Calculated properties

| Crystal | Space group | System | Functional | Remark | Formation energy [eV] |
|---|---|---|---|---|---|
| Al4Ni2MoTi | Pmm2 | neutral antisite Ni on the Al sublattice (next to 6 Al, 4 Mo and 2 Ni), 32-atom supercell, elemental reference states | hybrid DFT (HSE06) | doubtful: it includes the strain energy of another functional's geometry | 0.2 |
| Sn3Pt2RhLa3 | P31m | neutral native Pt interstitial, 27-atom supercell, elemental reference states | DFT (r2SCAN) | - | 1.7 |
| NiCoCuS4 | Imma | neutral antisite Co on the Ni sublattice, 28-atom supercell, elemental reference states | DFT (LDA) | doubtful: it includes the strain energy of another functional's geometry | -0.4 |
| Al3AuY3Si2 | P31m | neutral vacant Au site, 54-atom supercell, elemental reference states | hybrid DFT (HSE06) | doubtful: it includes the strain energy of another functional's geometry | 1.2 |
| MnScLi2Se4 | P2/m | neutral vacant Mn site, 32-atom supercell, elemental reference states | DFT-PBEsol | - | 1.5 |
| ZrTi2In5 | I4/mmm | neutral Zr-on-In antisite (next to 6 In, 4 Ti and 2 Zr), 32-atom cell, from the pure elements | DFT (r2SCAN) | - | 0.5 |
| Mo3V2 | R-3m | neutral vacant Mo site (next to 2 Mo and 6 V), 35-atom cell, Mo-rich growth conditions | PET-MAD-S 1.6 (machine-learned potential) | - | 3.6 |
| Hg3Cd4S6Se | R3m | neutral vacant S site (site 6 of 6), 42-atom supercell, elemental reference states | PET-OMat-S (machine-learned potential) | - | 1.6 |
| MoWTa2N4 | P3m1 | neutral antisite Ta on the Mo sublattice, 32-atom supercell, elemental reference states | SevenNet-l3i5 (machine-learned potential) | - | -1.7 |
| HgCuF5 | P-1 | neutral vacant Hg site, 28-atom supercell, elemental reference states | DFT (r2SCAN) | doubtful: it includes the strain energy of another functional's geometry | 5.6 |
| Pd3Sr2AsP2 | Immm | neutral vacant Pd site (site 2 of 4), 32-atom supercell, elemental reference states | DFT-PBEsol | - | 1.3 |
| In2Ir2Sr | P4/nmm | neutral vacant Ir site (4-fold site), 30-atom supercell, elemental reference states | r2SCAN+D3(BJ)-ATM | - | 0.0 |
| Rh6MnTi5 | P2/m | neutral vacant Ti site (next to 8 Rh and 4 Ti), 24-atom supercell, elemental reference states | MACE-MPA-0 (machine-learned potential) | - | 2.0 |
| AuRh3La2 | R-3m | neutral antisite Rh on the La sublattice, 24-atom supercell, elemental reference states | hybrid DFT (HSE06) | doubtful: it includes the strain energy of another functional's geometry | 1.9 |
| Nb5B2As | Fmmm | neutral H interstitial, 32-atom supercell, elemental reference states | DFT-PBEsol | - | -0.7 |
| Rh7Ga | Fm-3m | neutral Rh vacancy (next to 12 Rh), 32-atom cell, Ga-rich | SevenNet-0 (machine-learned potential) | - | 1.0 |
| RuIr2NiAl4 | P4mm | neutral Ru-on-Ir antisite (14-fold site), 32-atom cell, from the pure elements | DFT-PBEsol | - | 0.2 |
| D03 YMg3 | - | neutral vacant Mg site (next to 8 Mg), 32-atom cell, Y-rich growth conditions | MACE-MPA-0 (machine-learned potential) | - | 1.7 |
| Zn4Se3Te | Amm2 | neutral antisite Zn on the Te sublattice, 32-atom supercell, elemental reference states | MS-B86bl | doubtful: it includes the strain energy of another functional's geometry | 3.8 |
| Cd5MgTe6 | R3 | neutral native Te interstitial, 24-atom supercell, elemental reference states | TM | doubtful: it includes the strain energy of another functional's geometry | 1.1 |
| PtCuSb | F-43m | neutral vacant Cu site, 24-atom supercell, elemental reference states | vdW-DF-C09 | doubtful: it includes the strain energy of another functional's geometry | 0.4 |
| Mo3Zr2Si4 | P2_1/c | neutral antisite Mo on the Zr sublattice, 36-atom supercell, elemental reference states | DFT-PBEsol | - | 2.4 |
| InPd | C2/m | neutral antisite Pd on the In sublattice (next to 5 In and 6 Pd), 30-atom cell, In-rich growth conditions | DFT-PBEsol | - | 2.1 |
| In4CuPd15 | P4/mmm | neutral N interstitial, 40-atom supercell, elemental reference states | DFT (r2SCAN) | - | 1.5 |